Simulation summary

crystal; method; remark; result
HfS2(0001) [P-3m1]/Cu2MgSiS4(010) [Pmn21]; r2SCAN+rVV10; -; "work of separation 0.298 J/m²; shortest distance across 2.43 Å; interface dipole -0.0927 eV"
Li(100) [Im-3m]/Pd2B(010) [Pnnm]; r2SCAN+rVV10; -; "work of separation 2.83 J/m²; shortest distance across 2.34 Å; contact potential -1.60 eV"
V(110) [Im-3m]/AlGa3N4(010) [Cm] [wurtzite (11-20)], fit 2; r2SCAN+rVV10; this method failed a lab check: work of separation; work of separation 3.36 J/m²
P-3c1 Mg4Ta2O9(0001) on F-43m BN(111)A, fit 2; r2SCAN+rVV10; -; "work of separation 2.55 J/m²; shortest distance across 1.56 Å; interface dipole -1.59 eV"